DFT results

Q: What does r²SCAN give for Ni at the Σ27 (115)[1-10] symmetric tilt grain boundary in fcc Cu (substituting for Cu, 3.01 solute atoms per nm²) (remark: may depend on the cell's size; the solute's site lies off the boundary plane)?
A: The nearest-neighbor Ni-Cu distance (shortest) is 2.41 angstrom, the min. Ni-Ni interatomic distance, d_min is 2.53 angstrom, the Bader charge of the Ni solute is -0.09 e and the normal expansion relative to the clean grain boundary is -0.04 angstrom.